First-principles data

GaInO$_3$ (Cm) by DFT-PBE (remark: doubtful) => directionally averaged hole effective mass (harmonic mean) 2.574 mₑ
4H-SZn (P6$_3$mc) by DFT (r2SCAN) => directionally averaged hole effective mass (harmonic mean) 0.441 mₑ [observed: SZn (phase not stated): hole mass 0.58 m_e]
InSc3N4 (Pm), on the lattice of InGa3N4 by DFT-PBEsol (remark: doubtful) => directionally averaged hole effective mass (harmonic mean) 2.230 mₑ
SiO2 (C2221) by GLLB-SC (remark: doubtful) => directionally averaged hole effective mass (harmonic mean) 2.833 mₑ
GaN$_2$Y (Cm) by DFT (LDA) (remark: doubtful) => directionally averaged hole effective mass (harmonic mean) 1.595 mₑ
AlIn$_3$O$_6$ (R3), -1.2% (10$\bar{1}$0) biaxial strain by DFT-PBE (remark: doubtful) => directionally averaged hole effective mass (harmonic mean) 2.455 mₑ
Mg$_3$O$_4$Zn (Pmmm), under +3.38% shear between [001] and [100] by PBE+D3(BJ) => directionally averaged hole effective mass (harmonic mean) 1.455 mₑ
Mo$_4$SSe$_7$ (Pm), +1% uniaxial deformation along [100] by r2SCAN+D3(BJ) => directionally averaged hole effective mass (harmonic mean) 0.875 mₑ, strain energy 1.097 meV atom⁻¹, stress along the uniaxial loading direction (positive for tension) 1.732 GPa
GaInO$_6$Sc$_2$ (R3), +3% uniaxial deformation along [1$\bar{1}$00], cell otherwise fixed by DFT (LDA) (remark: doubtful) => directionally averaged hole effective mass (harmonic mean) 1.907 mₑ
Al$_3$AsP$_2$ (Imm2) by DFT (r2SCAN) => directionally averaged hole effective mass (harmonic mean) 0.335 mₑ
La2ScGaO6 (P4/mmm) by DFT-PBEsol (remark: doubtful) => directionally averaged hole effective mass (harmonic mean) 1.020 mₑ
InGa2AlO6 (R3), -0.75% biaxial strain in the (0001) plane by DFT-PBE => directionally averaged hole effective mass (harmonic mean) 1.666 mₑ, strain energy 1.793 meV atom⁻¹, average in-plane normal stress (+ tensile, − compressive) -3.219 GPa
Pb2TiSnO6 (P4/mmm) by DFT (LDA) => directionally averaged hole effective mass (harmonic mean) 0.450 mₑ
CdS$_2$Sn (R3m), -0.75% uniaxial deformation along [1$\bar{1}$00] by DFT (LDA) (remark: doubtful: the gap is so narrow that the bands may be inverted) => directionally averaged hole effective mass (harmonic mean) 0.212 mₑ
BrSe (Aea2), under an applied pressure of 8 GPa by DFT (LDA) (remark: doubtful: the gap is so narrow that the bands may be inverted) => directionally averaged hole effective mass (harmonic mean) 0.490 mₑ
Ca$_2$MnO$_6$Ti (Fm$\bar{3}$m) by DFT-PBE (remark: not the ground state; doubtful) => directionally averaged hole effective mass (harmonic mean) 2.732 mₑ
Ge$_2$N$_4$Si (P2$_1$/m), +3% (001) biaxial strain by DFT-PBE => directionally averaged hole effective mass (harmonic mean) 1.261 mₑ, average in-plane normal stress (+ tensile, − compressive) 10.22 GPa
TiSiO4 (P-421m) by DFT (r2SCAN) => directionally averaged hole effective mass (harmonic mean) 1.898 mₑ
Hf$_3$N$_8$Zr$_3$ (R$\bar{3}$m) by BLYP => directionally averaged hole effective mass (harmonic mean) 0.652 mₑ
F$_4$MgSr (Pmn2$_1$) by DFT-PBE => directionally averaged hole effective mass (harmonic mean) 2.323 mₑ
AlO$_6$Y$_3$ (R3), -3.6% uniaxial deformation along [11$\bar{2}$0], cell otherwise fixed by DFT-PBEsol (remark: doubtful) => directionally averaged hole effective mass (harmonic mean) 2.167 mₑ
Al$_2$GaN$_3$ (P3m1) by LAK => directionally averaged hole effective mass (harmonic mean) 0.759 mₑ
CdGeO2 (P4mm) by rev-vdW-DF2 => directionally averaged hole effective mass (harmonic mean) 1.134 mₑ
PbCdSSe (P3m1), -0.5% uniaxial strain along [11-20] by DFT-PBEsol => directionally averaged hole effective mass (harmonic mean) 0.484 mₑ, strain energy 0.109 meV atom⁻¹, stress along the uniaxial loading direction (positive for tension) -0.293 GPa
beta-Ge3N4 (P63/m), +2.4% biaxial strain in the (0001) plane by DFT (r2SCAN) (remark: doubtful) => directionally averaged hole effective mass (harmonic mean) 2.619 mₑ
SSc$_2$SeTe, 2D form by PBE+SOC => directionally averaged hole effective mass (harmonic mean) 0.158 mₑ
O$_5$TaV (P2$_1$/m), -1.2% (001) biaxial strain by DFT-PBEsol (remark: doubtful) => directionally averaged hole effective mass (harmonic mean) 2.677 mₑ
AlGa$_3$P$_4$ (P$\bar{4}$3m), -1.2% (001) biaxial strain by DFT (r2SCAN) => directionally averaged hole effective mass (harmonic mean) 0.264 mₑ, strain energy 2.799 meV atom⁻¹, average in-plane normal stress (+ tensile, − compressive) -1.823 GPa
Na$_4$O$_5$Te (P$\bar{1}$) by DFT-PBE (remark: doubtful) => directionally averaged hole effective mass (harmonic mean) 7.967 mₑ
H$_6$InKZn (P$\bar{6}$m2) by DFT-PBEsol => directionally averaged hole effective mass (harmonic mean) 0.987 mₑ
Al$_2$As$_5$In$_4$Sb (Cm) by DFT (r2SCAN) => directionally averaged hole effective mass (harmonic mean) 0.114 mₑ
BiNbO$_6$Sr$_2$ (Pmm2), at the lattice parameters of Ba$_2$BiNbO$_6$ by DFT-PBE (remark: doubtful) => directionally averaged hole effective mass (harmonic mean) 0.966 mₑ